Simulation summary

* monoclinic molybdenum(IV) telluride: r²SCAN+D4 sliding barrier ΔE_slide 3.04 meV/Å², sliding barrier ΔE_slide (larger value if there are two inequivalent gaps) 3.04 meV/Å²
* MgCdZn₂Se₄ (I4̄2m), gallium at an interstitial site: the study of a defect (r²SCAN+rVV10, against HSE06's band edges) defect formation energy (DFE) with EF at the center of the band gap, under defect-favoring growth conditions 1.80 eV, midgap interstitial formation energy E_form relative to the elemental phase 1.80 eV
* cuprite (red copper oxide): HSE06 calculated direct band gap 2.03 eV; vs experimental value: band gap 2.2 eV (0 K)
* HfIr₇N₁₆ (P1): r²SCAN G 171 GPa, Young's modulus 437 GPa
* Ag₂Zn(CO₃)₂ (R3̄): HSE06 calculated E_gap 3.10 eV
* SrZn₄O₅ (P3m1): DD-RSH-CAM with spin-orbit coupling calculated E_gap 2.80 eV
* Ti₄V₇MoO₂₈ (R3): r²SCAN volume per atom 15.9 Å3/atom
* Nb₇S₈ (P3m1): r²SCAN (remark: the magnetic order is undecided) total magnetic moment per atom 0.00 μB/atom
* ordered GeTe₀.₂₅Se₀.₇₅ (Pmn2₁), germanium-site sodium: the study of a defect (r²SCAN+rVV10, against HSE06's band edges) defect formation energy (DFE) with EF at the center of the band gap, under defect-favoring growth conditions -0.36 eV, E_form (lowest-energy defect site, midgap EF, growth conditions favouring the defect) -0.41 eV
* TiTaSbO6 (P-1): r²SCAN+U volume per atom 12.3 Å3/atom
* zinc aluminate spinel: r²SCAN theoretical density 4.62 g/cm³, formation energy with respect to competing phases -66 meV per atom, cohesive energy per atom 5.76 eV/atom; vs experimental value: density 4.55 g/cm³ (gahnite, given as specific gravity)
* cubic SrTiO3 (Pm-3m), (100) surface: r²SCAN surface energy 1.25 J m⁻²
* Mg5Al7O16 (P2/m): r²SCAN (remark: the magnetic order is undecided) total magnetic moment per atom 0.04 μB/atom
* spinel magnesium scandium selenide (Fd3̄m): r²SCAN+rVV10 total magnetic moment per atom 0.00 μB/atom
* PtGeS (Pca2₁), (010)-oriented surface: r²SCAN+rVV10 χ (semilocal DFT) 5.00 eV, IE (semilocal DFT) 6.08 eV
* Zr₂ZnN (Cmcm): r²SCAN theoretical density 6.97 g/cm³, formation energy with respect to competing phases 27 meV per atom, cohesive energy per atom 5.56 eV/atom, density of states at the Fermi level 0.48 per eV per atom